Calculated properties

Within PBEsol, Si2CGe [Pm] (under an applied pressure of 4.5 GPa) is found to have a longest Si bond length in the first coordination shell of 2.357 angstrom and a volumetric strain of -3.387 %.

TiSi2O6 [C222] ((001) in-plane biaxial strain of +1%) was studied in PBE, where its longest Si bond length in the first coordination shell equals 1.636 angstrom and its out-of-plane strain ε_⊥ for the (001) orientation equals -1.245 %.

HfMoCo2Si2 [Pmc21] (+0.75% biaxial strain in the (001) plane) was studied in PBE, where its longest Si bond length in the first coordination shell equals 2.724 angstrom and its out-of-plane strain ε_⊥ for the (001) orientation equals -0.607 %.

ordered Sn0.5Ge1.5SiN4 [Imm2] ((001) in-plane biaxial strain of -2%) was studied in PBEsol, where its longest Si bond length in the first coordination shell equals 1.963 angstrom and its out-of-plane strain ε_⊥ for the (001) orientation equals 1.969 %.

ordered Hf0.25Ti0.75Si [Pmmm] was studied in PBEsol, where its longest Si bond length in the first coordination shell equals 2.896 angstrom.

ordered ZnSi0.25Ge0.75N2 [P1] (-1.2% uniaxial strain parallel to [010]) was studied in r²SCAN, where its longest Si bond length in the first coordination shell equals 1.775 angstrom and its average transverse strain equals 0.296 %.

Within LDA, GeSi3O8 [C2] (+1% biaxial strain in the (100) plane) is found to have a longest Si bond length in the first coordination shell of 1.619 angstrom and an out-of-plane strain ε_⊥ for the (100) orientation of -0.060 %.

Within PBEsol, HfWTi2Si4 [Pm] (+1% uniaxial strain parallel to [010]) is found to have a longest Si bond length in the first coordination shell of 2.801 angstrom and an average transverse strain of -0.335 %.

SnSi2O6 [C2] (at 9 GPa) was studied in PBE, where its longest Si bond length in the first coordination shell equals 1.645 angstrom and its volumetric strain equals -19.02 %.

TaWMo2Si8 [Cmm2] (under an applied pressure of 6 GPa) was studied in PBEsol, where its longest Si bond length in the first coordination shell equals 2.629 angstrom and its volumetric strain equals -2.618 %.

Within PBEsol, Na2SiO3 [Cmc21] (-2.4% biaxial strain in the (010) plane) is found to have a longest Si bond length in the first coordination shell of 1.688 angstrom and an out-of-plane strain ε_⊥ for the (010) orientation of 1.996 %.

Within LDA, TiSiO4 [Cmmm] (-1.5% biaxial strain in the (001) plane) is found to have a longest Si bond length in the first coordination shell of 1.801 angstrom and an out-of-plane strain ε_⊥ for the (001) orientation of 0.944 %.

SnSi6Ge7 [C2] ((100) in-plane biaxial strain of -0.5%) was studied in PBEsol, where its longest Si bond length in the first coordination shell equals 2.419 angstrom and its out-of-plane strain ε_⊥ for the (100) orientation equals 0.350 %.

Within r²SCAN, jadeite (NaAlSi2O6) [C2/c] ((001) in-plane biaxial strain of -1.5%) is found to have a longest Si bond length in the first coordination shell of 1.641 angstrom and an out-of-plane strain ε_⊥ for the (001) orientation of 0.750 %.

CoNi3Si8 [Cmmm] (-1.5% uniaxial strain parallel to [001]) was studied in PBE, where its longest Si bond length in the first coordination shell equals 2.729 angstrom and its average transverse strain equals 0.488 %.

ordered Si0.5Ge0.5 [Pmma] ((001) in-plane biaxial strain of -1%) was studied in PBE, where its longest Si bond length in the first coordination shell equals 2.413 angstrom and its out-of-plane strain ε_⊥ for the (001) orientation equals 0.720 %.

Within PBEsol, ordered Ge0.625Si0.375 [Cm] (+1.5% uniaxial strain parallel to [100]) is found to have a longest Si bond length in the first coordination shell of 2.431 angstrom and an average transverse strain of -0.260 %.

Within r²SCAN, W3GeSi5 [Fmm2] (under an applied pressure of 4 GPa) is found to have a longest Si bond length in the first coordination shell of 2.650 angstrom and a volumetric strain of -1.699 %.

Sn3GeSi2N8 [Imm2] (-1.6% biaxial strain in the (010) plane) was studied in PBEsol, where its longest Si bond length in the first coordination shell equals 2.023 angstrom and its out-of-plane strain ε_⊥ for the (010) orientation equals 0.895 %.

ZrGeSi2O8 [P2/m] ((100) in-plane biaxial strain of +1%) was studied in PBE, where its longest Si bond length in the first coordination shell equals 1.869 angstrom and its out-of-plane strain ε_⊥ for the (100) orientation equals -1.019 %.

HfTa2Si6 [C222] ((010) in-plane biaxial strain of +1.6%) was studied in PBE, where its longest Si bond length in the first coordination shell equals 3.409 angstrom and its out-of-plane strain ε_⊥ for the (010) orientation equals -0.539 %.

Within PBEsol, RuCo2NiSi8 [Cmmm] (under an applied pressure of 10 GPa) is found to have a longest Si bond length in the first coordination shell of 2.922 angstrom and a volumetric strain of -4.687 %.

Within PBE, orthorhombic tridymite (SiO2) [C2221] (-0.75% uniaxial strain along [100]) is found to have a longest Si bond length in the first coordination shell of 1.637 angstrom and an average transverse strain of -0.134 %.

Within PBE, CePtSi2 [Cmcm] ((100) in-plane biaxial strain of +1%) is found to have a longest Si bond length in the first coordination shell of 2.458 angstrom and an out-of-plane strain ε_⊥ for the (100) orientation of -0.901 %.

GeSi2 [C2/m] (-1.5% uniaxial strain parallel to [100]) was studied in PBE, where its longest Si bond length in the first coordination shell equals 2.428 angstrom and its average transverse strain equals 0.328 %.

Co3GeSi2 [Cmmm] ((010) in-plane biaxial strain of +2%) was studied in PBEsol, where its longest Si bond length in the first coordination shell equals 2.831 angstrom and its out-of-plane strain ε_⊥ for the (010) orientation equals -2.439 %.

ScNbSi2 [Pmn2_1] ((010) in-plane biaxial strain of -2.4%) was studied in PBEsol, where its longest Si bond length in the first coordination shell equals 2.945 angstrom and its out-of-plane strain ε_⊥ for the (010) orientation equals 2.188 %.

PdNi3Si4 [Pm] (+2% uniaxial strain parallel to [001]) was studied in PBEsol, where its longest Si bond length in the first coordination shell equals 2.733 angstrom and its average transverse strain equals -0.744 %.

Within PBE, ordered Zr0.5Ti0.5Si [P2_1/m] ((010) in-plane biaxial strain of +1%) is found to have a longest Si bond length in the first coordination shell of 2.896 angstrom and an out-of-plane strain ε_⊥ for the (010) orientation of -0.741 %.

W3Ge2Si4 [Fmm2] was studied in r²SCAN, where its longest Si bond length in the first coordination shell equals 2.702 angstrom.

Within PBEsol, ordered Ge1.5Si1.5N4 [C2] ((100) in-plane biaxial strain of -3%) is found to have a longest Si bond length in the first coordination shell of 1.753 angstrom and an out-of-plane strain ε_⊥ for the (100) orientation of 3.526 %.

TaVSi4 [P2] ((100) in-plane biaxial strain of +1%) was studied in LDA, where its longest Si bond length in the first coordination shell equals 3.243 angstrom and its out-of-plane strain ε_⊥ for the (100) orientation equals -0.400 %.